First-principles data

Q: What does PBEsol give for a (1 0 0) slab of tetragonal silver(I) chloride (AgCl) (P4₂/mnm) (14.1 Å slab)?
A: The computed band gap is 1.00 eV.
Measurements on bulk AgCl (rock-salt, Fm-3m) find a band gap of 3.2 eV (300 K, indirect).

Task: estimate the PBEsol result for a neutral Ga interstitial (Gaᵢ) in trigonal NaBaGaF₆ (P312) (27-atom host supercell, chemical potentials taken from the elemental phases).
Answer: defect formation energy 2.60 eV

Task: estimate the PET-OMat-S (machine-learned potential) result for the monoclinic FeIr₄Rh₃(0 1 0) surface (C2/m) (6.7 Å slab).
Answer: surface energy 2.57 J/m²

Q: What does PBEsol give for orthorhombic Mn₂Rh₃Ge (Cmmm) (remark: without LO-TO splitting)?
A: The top optical phonon is 278 cm⁻¹.